Simulation summary

orthorhombic Cs2MnS2 (No. 72); DFT (r2SCAN); shear modulus 8 GPa; Young's modulus 20 GPa
DyCl3 (C2/m); r²SCAN+rVV10; shear modulus 6 GPa; Young's modulus 16 GPa
hexagonal MnPtAl (No. 194); DFT (r2SCAN); shear modulus 55 GPa; Young's modulus 146 GPa
orthorhombic MnPd3O6 (No. 65); r²SCAN+U; shear modulus 68 GPa; Young's modulus 184 GPa
Ca2YbO3 (P-3m1); DFT (r2SCAN); shear modulus 86 GPa; Young's modulus 208 GPa
La4PtIn12 (Im-3m); DFT (r2SCAN); shear modulus 41 GPa; Young's modulus 101 GPa
hexagonal Sc2SbTe (No. 194); DFT (r2SCAN); shear modulus 41 GPa; Young's modulus 103 GPa
trigonal NaZr3Te6 (No. 164); DFT (r2SCAN); shear modulus 18 GPa; Young's modulus 44 GPa
Sc2Ti6O (P-3m1); DFT (r2SCAN); shear modulus 56 GPa; Young's modulus 143 GPa
trigonal Ca2GdO3 (No. 164); r²SCAN+rVV10; shear modulus 85 GPa; Young's modulus 211 GPa
monoclinic Y2C2Te (No. 15); DFT (r2SCAN); shear modulus 39 GPa; Young's modulus 99 GPa
orthorhombic MgCrO4 (No. 63); DFT (r2SCAN); shear modulus 48 GPa; Young's modulus 118 GPa
orthorhombic Na2CuP (No. 63); r²SCAN+rVV10; shear modulus 24 GPa; Young's modulus 60 GPa
hexagonal Zr6CoBi2 (No. 189); DFT (r2SCAN); shear modulus 63 GPa; Young's modulus 160 GPa
Y4S5 (I4/m); r²SCAN+rVV10; shear modulus 49 GPa; Young's modulus 123 GPa
Sn2WO5 (P21/c); r²SCAN+rVV10; shear modulus 18 GPa; Young's modulus 45 GPa
Hf3C2O (C2/m); r²SCAN+rVV10; shear modulus 169 GPa; Young's modulus 409 GPa
rhombohedral CaTeO3 (No. 148); DFT (r2SCAN); shear modulus 21 GPa; Young's modulus 56 GPa
rhombohedral BiFeO3; r²SCAN+U; shear modulus 45.1 GPa; Young's modulus 119 GPa
spinel MgIn2O4 (No. 227); DFT (r2SCAN); shear modulus 65 GPa; Young's modulus 170 GPa
wurtsalt ZnZrN2 (P3m1); DFT (r2SCAN); shear modulus 89 GPa; Young's modulus 231 GPa
monoclinic LiCrP2O7 (No. 4); r²SCAN+U; shear modulus 55 GPa; Young's modulus 133 GPa
alpha-Li3AlH6; DFT (r2SCAN); shear modulus 26 GPa; Young's modulus 63 GPa
tetragonal CuAlGeS4 (No. 82); r²SCAN+D4; shear modulus 35 GPa; Young's modulus 86 GPa